Calculated properties

With rSCAN, we obtain for BeP2 (001) (P2_1/c) (thickness t = 10.3 Å) a calculated band gap of 0.47 eV.
Calculations on a neutral Ag(Au) center (site 4 of 4) in PdAu7Ag4 (P-1) (24-site supercell, all Δμ = 0 relative to the elemental phases) with r2SCAN yield a ΔEf of -0.05 eV.
With r2SCAN, we obtain for Hf2Au8Zn (010) (Immm) (thickness t = 9.8 Å) an average nearest-neighbour interatomic distance of 2.706 angstrom, a z_max − z_min of the slab's atomic positions of 9.580 angstrom and a shortest nearest-neighbor distance of 2.463 angstrom.
With optB88-vdW, we obtain for BaPdP (11-20) (P-6m2) (thickness t = 4.2 Å) (remark: doubtful: it includes the strain energy of another functional's geometry) a γ_surf of 0.91 J/m2.
With PBEsol, we obtain for MnFe2B (100) (I-4) (thickness t = 8.3 Å) (remark: doubtful) a calculated band gap of 0.00 eV.
Calculations on Rh9BiP5 (P1) (middle pair) with HSE06 yield an electronic DOS in a window of about ±0.4 eV centered on the Fermi energy of 0.242 states/eV per atom.
Calculations on Ru2Ni3AlSi4 (Cmmm) with MACE-MPA-0 (machine-learned potential) yield a frequency of the highest optical mode at Γ in the computed cell of 336.4 cm^-1.
Calculations on a S(O) center (site 1 of 5) in Ba2TiSnO6 (Pmm2) (1 out of 24) with HSE06 yield a substitution energy E_sub of 3.81 eV.
Calculations on a neutral V(Rb) center in RbLaS2 (R-3m) (28 atoms per supercell) with r2SCAN (remark: doubtful: the moment doesn't fit the electron count, so bands are partly filled on this k-mesh) yield a total magnetic moment per cell of 0.836 μ_B and a highest spin moment of any atom of 0.056 μ_B.
With r2SCAN+D3(BJ)-ATM, we obtain for YZnAsO (11-20) (R-3m) (thickness t = 3.9 Å) a γ_surf of 0.98 J/m2.
Calculations on a neutral Ti-on-Si antisite (site 2 of 2) in Ti2Si2MoC5 (R3m) (40-atom cell) with r2SCAN+SOC yield an electronic DOS in a window of about ±0.4 eV centered on the Fermi energy of 0.298 states/eV per atom.
With PBEsol, we obtain for CrN (100) (I4/m) (thickness t = 11.2 Å) a magnetization M of 0.12 μ_B/atom.
Calculations on Cd3S2Te (Fdd2) with r2SCAN-L yield a calculated smallest valence-to-conduction band gap at the same k-point of 1.026 eV.
Calculations on a Ga(Al) center (site 2 of 3) in Pt2NiAl3 (R3m) (16.7% Ga doping) with PBEsol yield an electronic DOS in a window of about ±0.4 eV centered on the Fermi energy of 0.495 states/eV per atom.
With r2SCAN, we obtain for Y8BTe4S3 (R-3m) an electronic DOS in a window of about ±0.4 eV centered on the Fermi energy of 0.317 states/eV per atom.
With MACE-MPA-0 (machine-learned potential), we obtain for Al3Ga3PAs2Sb3 (Cm) a Hill-averaged shear modulus GH of 29.03 GPa, an E_Hill of 74.58 GPa, a frequency of the highest optical mode at Γ in the computed cell of 402.6 cm^-1, a mixing energy relative to Ga6PAs2Sb3 and Al6PAs2Sb3 in the Cm structure of 10.89 meV per atom, a νH of 0.284 and a Vickers hardness HV from an empirical formula of 4.384 GPa.
With HSE06, we obtain for B27 TiSi (110) (thickness t = 4.7 Å) (remark: doubtful: it includes the strain energy of another functional's geometry) a γ_surf of 1.95 J/m2.
Calculations on K2CuVSe4 (100) (Fddd) (thickness t = 4.2 Å) with PBEsol yield an ionisation energy of 3.83 eV.
Calculations on Sc7TaPt2Pd4Zn2 (Cm) (near pair) with r2SCAN+D3(BJ) (remark: doubtful: the cells may differ in a second way, such as a distortion that only some of them made, so their differences needn't come from the stated change) yield a pair binding energy (negative = bound) of -0.244 eV.
Calculations on the (11-20) surface of V4N2PAs (P-6m2) (7.5 Å film) with r2SCAN yield an average nearest-neighbour interatomic distance of 2.071 angstrom, a z_max − z_min of the slab's atomic positions of 7.136 angstrom and a shortest nearest-neighbor distance of 1.903 angstrom.
With vdW-DF2, we obtain for BaLa2FeS5 (I4/mcm) a highest spin moment of any atom of 3.095 μ_B.
In the lab, Mg2GeO4 (spinel, Fd-3m) shows an optical gap of 5.1 eV (film, spectroscopic ellipsometry). Calculations on Mg2GeO4 (010) (Pbam) (thickness t = 13.5 Å) with HISS yield a calculated band gap of 6.16 eV.
With HSE06+D3(BJ), we obtain for 4H-NbSe2 (P-6m2) an electronic DOS in a window of about ±0.4 eV centered on the Fermi energy of 0.606 states/eV per atom.
Calculations on Y6AsSe5 (010) (C2/m) (thickness t = 18.1 Å) with r2SCAN yield an electronic DOS in a window of about ±0.2 eV centered on the Fermi energy of 0.451 states/eV per atom.
With LDA, we obtain for a neutral As vacancy (site 2 of 3) in GaAlAsSb (P1) (36-atom cell) a calculated energy of the lowest unoccupied state relative to the highest occupied state of 0.000 eV.
With PBEsol, we obtain for VO2 (100) (I4/m) (thickness t = 5.0 Å) a magnetization M of 0.33 μ_B/atom.
Calculations on LaCuRuGe2 (F222) with PBEsol yield an electronic DOS in a window of about ±0.4 eV centered on the Fermi energy of 0.768 states/eV per atom, a Hill-averaged shear modulus GH of 41.91 GPa, an E_Hill of 112.0 GPa, a νH of 0.337, a longitudinal acoustic velocity (polycrystalline average) of 4.535 km s⁻¹ and a polycrystalline transverse sound velocity of 2.251 km s⁻¹.
Calculations on MnSe2O5 (001) (C2/c) (thickness t = 7.6 Å) with HSE06 yield a γ_surf of 0.16 J/m2.
Calculations on ordered Sr2Si0.5Ge0.5O4 (Pc) with r2SCAN yield a mixing energy relative to Sr2SiO4 and Sr2GeO4 in the P21/c structure of 4.416 meV per atom.
With rVV10, we obtain for MnPd2O6 (P-31m) a highest spin moment of any atom of 2.537 μ_B.
With revTPSS, we obtain for a neutral Ru(W) center in WRuO4 (Cmmm) (24 atoms per supercell) an electronic DOS in a window of about ±0.4 eV centered on the Fermi energy of 0.469 states/eV per atom.
Calculations on the (10-11) surface of Na2Li2PbSb2 (R-3m) (8.4 Å film) with MS2 (remark: doubtful: it includes the strain energy of another functional's geometry) yield a γ_surf of 0.52 J/m2.